Simulation summary

At the transition-state theory on HSE06-D3(BJ)//r²SCAN+rVV10 level, the reaction O-CrO2Cl* + H2O → O-CrO2(OH)* + HCl (co-reactant's ligand exchange; following O-H* + CrO2Cl2 → O-CrO2Cl* + HCl; the grafted Cr is bonded to one O of the surface) on hydroxylated α-cristobalite SiO$_2$(101) with 4.9 single silanols per nm² (surface supercell of 1.63 nm²) (remark: r2SCAN+rVV10 missed its lab check on barriers; the products lie above the transition state) shows a log10 of the rate constant of crossing the barrier in s⁻¹ (from the adsorbed state, 300 °C) of 5.8 and a log10 of the rate constant of crossing the barrier in s⁻¹ (from the adsorbed state, 400 °C) of 6.9.
According to hybrid DFT (HSE06), Mg on C's site next to O on C's site in C (space group Fd-3m) (charge -1, spin 1/2, about Cs symmetry) has a net spin on all the C atoms of 0.90 electrons, a net spin on all the Mg atoms of 0.01 electrons and a net spin on all the O atoms of 0.09 electrons.
At the r²SCAN+rVV10 level, the reaction SnH2* → SnH* + H* (decomposition of an adsorbed fragment; the group's H moves to a surface Ge atom that is bonded to its site) bridging neighbouring atoms of two dimers in one row (Si and Si) on otherwise clean Si$_{0.5}$Ge$_{0.5}$(001)(2×1) of an unrelaxed epilayer lattice-locked to silicon, −2.0% biaxial strain (surface supercell of 2.36 nm²) (remark: a state with two lone dangling bonds may have a lower, spin-polarized form; one random arrangement of the alloy) shows a length of the new H-Ge bond in the product of 1.54 Å.
At the DFT (r2SCAN) level, an O atom (of a hydroxyl; neighbours In at 2.15 Å (which has 5 O), In at 2.30 Å (7 O), In at 2.56 Å (7 O); H at 0.967 Å; 0.97 Å from the defect) at interstitial H (charge -1; as a hydroxyl; nearest metals In at 2.6 Å, In at 2.6 Å, Ga at 2.8 Å, Ga at 2.9 Å and In at 2.9 Å) in In-Ga-O in the amorphous phase (In:Ga at. ratio 2:1) (remark: such values missed their lab check; a learned potential made the glass; it may ionize in a larger cell; metals trap two of the electrons, and in HSE06 such forms are almost never as stable as charge +1; includes a lasting rearrangement of the glass) shows a quadrupole coupling C_Q of ¹⁷O of -6.46 MHz and a field-gradient asymmetry η of 0.56.
At the DFT (r2SCAN) level, an Al atom inserted into amorphous GeSe (q = +3, average of the lowest-energy sites of the cells) (remark: this method missed its lab check; a learned potential made the glass) shows a distance from Al to its nearest atom of 2.36 Å.
At the DFT (r2SCAN) level, C trapped at a vacancy of Ti in TiSi2 (space group Cmcm) (C next to 3 Si and 2 Ti) (remark: rough, from a coarse k-mesh) shows a relaxation volume of 4.5 Å³.
According to hybrid DFT (HSE06), the scandium-fluorine pair (Sc$_\text{Hf}$–F$_\text{O}$) in hafnium dioxide (space group Pca2$_1$, #29) (charge +1, spin 1/2, on the O site with 3 Hf at a mean 2.10 Å, about C1 symmetry, nucleus: F with 1 Sc at 2.15 Å, 2 Hf at 2.24 to 2.26 Å and 1 O at 2.47 Å, part of the defect, 2.96 Å from the atom with the most spin) (remark: a lower, rearranged state exists; the electron may be partly the host's own; in a test radical the isotropic part was over 25% off the all-electron value) has a principal ¹⁹F hyperfine value (smallest in size) of 1.45 MHz, a principal ¹⁹F hyperfine value (middle in size) of -3.81 MHz, a principal ¹⁹F hyperfine value (largest in size) of -4.70 MHz and a core-polarization part of the isotropic ¹⁹F hyperfine coupling of 0.22 MHz.
At the rev-vdW-DF2 level, HCHO* decomposition to CH$_2$* + O* over Ru(0001) in the presence of coadsorbed ethylcyclopentadienyl (EtCp) at 1.9 nm⁻² (A = 1.59 nm²) shows a zero-point correction to the forward barrier of -0.03 eV.
According to r²SCAN+rVV10, a 4-atom Mn cluster on Al(111) (lowest flat-lying form) has a shortest Mn-Mn distance within the cluster of 2.68 Å, a shortest distance to a surface Al atom of 2.62 Å, a net Hirshfeld spin moment on the cluster of 8.4 μB and an adhesion energy against the free cluster frozen in this shape (positive if bound) of 7.15 eV.
At the r²SCAN on HSE06 geometries level, a nickel-on-silicon substitution (Ni$_\text{Si}$) in 3C-silicon carbide (3C polytype, charge -1, spin 3/2, about Td symmetry, nucleus: Ni with 4 C at 1.98 Å, part of the defect and with the most spin) (remark: not checked against measurements) shows a quadrupole coupling eQVzz/h of ⁶¹Ni of 0.00 MHz.
According to r²SCAN ΔSCF on r²SCAN+rVV10 geometries, an N atom (in C6H14NSi; bonded to 2 C and Si) of reacted SiH3(NiPr2) (split into C6H14NSi (on Ta) and 3 × H (on Ta)) on bare Ta(110) surface (surface coverage 0.81 nm⁻²) (remark: its lab check passed, but had no case like this; other products may be lower) has a core-level N 1s binding energy (from the Fermi level, calibrated to one measured line) of 397.47 eV.
At the hybrid DFT (HSE06) level, a chromium-on-indium substitution (Cr$_\text{In}$) in zinc blende indium(III) phosphide (ground-state structure at each charge state q) shows a transition level above the valence band top at a hydrostatic volume change of -1.5% (+1/0) of 0.230 eV, a transition level above the valence band top at a hydrostatic volume change of +1.5% (+1/0) of 0.224 eV, a transition level above the valence band top at -2% biaxial strain in the (001) plane in the most favourable orientation (+1/0) of 0.059 eV, a transition level above the valence band top at +2% biaxial strain in the (001) plane in the most favourable orientation (+1/0) of 0.036 eV, a transition level above the valence band top at -1% strain under uniaxial stress along [110] in the most favourable orientation (+1/0) of 0.165 eV and a transition level above the valence band top at +1% strain under uniaxial stress along [110] in the most favourable orientation (+1/0) of 0.150 eV.
According to PBEsol on rescaled r²SCAN geometries, migration of the bromine interstitial in tantalum mononitride (space group P-6m2, #187) (in its equilibrium configuration Br kicks out a host N atom and occupies its site) (remark: not checked against measurements; the small cell strains the interstitial, raising its energy; the small cell strains the saddle, raising its energy; a lower path may have been missed; reaching this path from the most stable site may cost more) has a migration barrier for diffusion along [001] (without zero-point energy) of 5.26 eV and a migration barrier for diffusion along [001] (with zero-point energy from r2SCAN) of 5.25 eV.
According to DFT (r2SCAN), a Ga atom (bonded to 4 O; 3.80 Å from the defect) at an O vacancy holding two H (charge 0; as two H on metals; the missing O was bonded to 2 Ga and 2 Zn; nearest metals Ga at 2.2 Å, Ga at 2.4 Å, Zn at 2.5 Å, Zn at 2.6 Å and Ga at 3.6 Å) in amorphous Ga-Zn oxide (Ga:Zn = 2:1) (remark: such values missed their lab check; a learned potential made the glass; the sign means little, as η is near 1) has a quadrupole coupling C_Q of ⁷¹Ga of -13.1 MHz and a field-gradient asymmetry η of 0.90.
According to transition-state theory on RPBE with r²SCAN+rVV10's prefactor, In adatom at a close-packed Ag(100) step (remark: the same calculation in r2SCAN+rVV10 missed its lab check on barriers) has a rate per path of hopping on the terrace (25 °C) of 2e+08 s⁻¹, a rate per path of hopping on the terrace (100 °C) of 1.3e+09 s⁻¹, a rate per path of hopping on the terrace (250 °C) of 1.1e+10 s⁻¹ and a rate per path of hopping on the terrace (400 °C) of 3.7e+10 s⁻¹.
According to DFT (r2SCAN), Pd on Y's site in rhombohedral YOF (space group R-3m) has a distance from the Pd atom to its nearest neighbour, O (charge -2) of 2.10 Å, a displacement of the Pd atom from the lattice site (charge -2) of 0.99 Å, a distance from the Pd atom to its nearest neighbour, O (charge -3) of 2.05 Å and a displacement of the Pd atom from the lattice site (charge -3) of 1.11 Å.
At the DFT-PBEsol level, the polar Pca2₁ phase of Hf$_{0.5}$Zr$_{0.5}$O$_2$ with 3.12 cat.% La and H on 1.56% of anion sites (stress-free, single Zr$_{16}$Hf$_{15}$LaO$_{63}$H special quasirandom structure, lowest-barrier path found without constraints for polarization reversal in 32 formula units) (remark: not checked against measurements) shows a switching barrier of 56.6 meV per formula unit.
At the DFT (r2SCAN) level, a free-standing 0.78 nm diameter [110] nanowire of W2N (space group I41/amd) (24 atoms per repeat, as W16N8) (remark: partly reconstructed from the ideal cut; magnetic here, unlike the bulk, perhaps spuriously; functionals differ widely on its moments; its moments gain little, and may vanish with more k-points) shows a density of states at the Fermi level of 0.368 states/(eV atom).
According to optB86b-vdW on r²SCAN geometries, a rhodium-on-carbon substitution (Rh$_\text{C}$) in vanadium aluminum carbide (space group P6$_3$/mmc, #194) (remark: not checked against measurements) has a solution energy (against bulk Rh and diamond) of 5.14 eV.
According to rev-vdW-DF2, the transition state for diffusion of N into the Si/Ti-terminated Ti5Si3(0001) surface (the most weakly bound atom of an adsorbed layer of 10.4 N atoms/nm² (5 per cell), with the others left on the surface, between its most stable site on the surface and that up to 2.15 Å deep) (remark: the highest saddle may be that of a move along the surface) has a largest displacement of a host atom (in the cell, from all its N atoms together) of 0.78 Å and a strain energy of the host lattice (in the cell, from all its N atoms together) of 2.08 eV.
At the transition-state theory on RPBE with r²SCAN+rVV10's prefactor level, a single Zn adatom on Au(111) (remark: the same calculation in r2SCAN+rVV10 missed its lab check on barriers; the prefactor is assumed, and may be tenfold off) shows a rate per path of exchange with a surface atom (25 °C) of 1e+07 s⁻¹, a rate per path of exchange with a surface atom (100 °C) of 1.2e+08 s⁻¹, a rate per path of exchange with a surface atom (250 °C) of 2e+09 s⁻¹ and a rate per path of exchange with a surface atom (400 °C) of 9.3e+09 s⁻¹.
According to r²SCAN+rVV10, a free-standing (010) film of 5 cation layers cut from monoclinic (P21/c) Hf0.5Zr0.5O2 (Hf and Zr in alternate planes, bare) (remark: not checked against measurements) has a spacing between cation layers 1 and 2 (counted from the surface, mean of both faces) of 2.390 Å and a spacing between cation layers 2 and 3 (counted from the surface, mean of both faces) of 2.627 Å.
At the hybrid DFT (HSE06) level, monoclinic (P21/c) ZrO2 with Sc on 12.5% of the cation sites and W on 6.25% of the cation sites (stress-free, one quasi-random Zr26Sc4W2O64 cell) (remark: not checked against measurements) shows a mean optical permittivity of 4.57.
According to ωB97M(2) with measured sublimation enthalpies and rev-vdW-DF2's formation energy of the solid, the reaction MoH2Cp2(g) + 5 SiH2I2(g) → MoSi2(s) + 2 cyclo[CH(SiI3)CHCHCHCH](g) + SiI4(g) + 6 H2(g) (remark: the same calculation in ωB97M-V missed its lab check) has a reaction enthalpy at 298 K of -2.09 eV.
According to DFT (LDA), wurtzite GaN with 8.33% Li and 16.7% Ti on the cation sublattice (zero external stress, single Ga$_{36}$Ti$_8$Li$_4$N$_{48}$ SQS cell, concerted ferroelectric switching via layered hexagonal geometry) (remark: not checked against measurements) has a switching barrier of 268.1 meV per formula unit, an energy of the reversed state relative to the start, with the dopants left in place of -2.3 meV per formula unit and a spontaneous polarization (half the charge switched along c) of 133.5 μC/cm².
According to ωB97M-V//ωB97X-D3(BJ), the gas-phase reaction SiHCl$_2$I + HI → SiHClI$_2$ + HCl has a reaction enthalpy at 298 K of 18.9 kJ/mol, a Gibbs energy of reaction at 100 °C and 1 bar of 19.7 kJ/mol, a Gibbs energy of reaction at 200 °C and 1 bar of 20.1 kJ/mol, a Gibbs energy of reaction at 300 °C and 1 bar of 20.5 kJ/mol and a Gibbs energy of reaction at 400 °C and 1 bar of 21.0 kJ/mol.
According to DFT-PBEsol, Mg_6 cluster on uncovered β-Si$_3$N$_4$(0001) (most favorable adsorption geometry found, cluster unreacted with the surface) (remark: the same calculation in r2SCAN+rVV10 missed its lab check; the surface is metastable, as it has a lower form; the flat form isn't level) has an energy per atom relative to the bulk metal of -1.22 eV, a binding energy per atom against free atoms (positive if bound) of 2.94 eV, an energy to split into adsorbed clusters of 4 and 2 atoms of -1.45 eV and an energy to split into adsorbed clusters of 3 and 3 atoms of -1.30 eV.
At the ωB97M-V/SMD//B3LYP-D4 level, the oxidative attack of aqueous H$_2$O$_2$, accompanied by the F⁻ ion, on the Ge–Si bond of the SiGe model cluster Ge(SiH$_3$)$_3$-SiH$_3$ (+3 explicit H2O, [preassociated etchant] = 1 M, stepwise oxidation) (remark: this method missed its lab check; ωB97M-V's barriers for Ge and SiGe are far above those from measured etch rates) shows a Gibbs energy barrier at 25 °C (largest rise from the reactants or any minimum reached first) of 83.7 kJ/mol and a log10 of the Eyring rate per bond in s⁻¹ (25 °C, 1 mol/L of preassociated etchant) of -1.9.
According to LAK on r²SCAN geometries, an O atom (bonded to 2 In and 1 Zn; 3.73 Å from the defect) at an O vacancy holding one H (charge -1; as H on metal; the missing O was bonded to 3 In and 1 Zn; nearest metals In at 2.1 Å, In at 2.1 Å, In at 2.4 Å, Zn at 2.4 Å and Zn at 3.0 Å) in am-InGaZnO$_4$ (remark: such values missed their lab check; a learned potential made the glass; it may ionize in a larger cell; metals trap two of the electrons, and in HSE06 such forms are almost never as stable as charge +1) has a quadrupole coupling C_Q of ¹⁷O of 4.48 MHz.
According to r²SCAN on r²SCAN+rVV10 geometries, a Ti atom (bonded to 4 Cl, and to 2 N of the surface) of intact adsorbed TiCl4 on AlN(10-10), with one NH2 on each top Al and one H on each top N (coverage 1.08 per nm²) has a Bader charge of Ti (ground state) of 2.09 e.
According to RPBE//r²SCAN+rVV10, the reaction Br(g) → Br(surface) on initially clean Mo(211) after adsorption of 2.1 Br atoms per nm² (cell area 0.97 nm²) (remark: r2SCAN+rVV10 missed its lab check; its electronic state is in doubt; r2SCAN+rVV10's magnetism here may be an artefact) has a mean reaction energy (from zero up to this coverage) of -3.82 eV.
According to ωB97M-V/SMD//B3LYP-D4, the aqueous cleavage of the B-O bond of [BF3-OSiH3]⁻ (a cluster model of borosilicate glass) by water (helped by H3PO4) (3 further explicit waters, etchant at 1 mol/L, direct path with no adduct) (remark: this method missed its lab check; the change with temperature is unreliable) has a Gibbs energy barrier at 80 °C (largest rise from the reactants or any minimum reached first) of 130.0 kJ/mol, a log10 of the Eyring rate per bond in s⁻¹ (80 °C, 1 mol/L of etchant) of -6.4, a Gibbs energy barrier at 160 °C (largest rise from the reactants or any minimum reached first) of 142.6 kJ/mol and a log10 of the Eyring rate per bond in s⁻¹ (160 °C, 1 mol/L of etchant) of -4.2.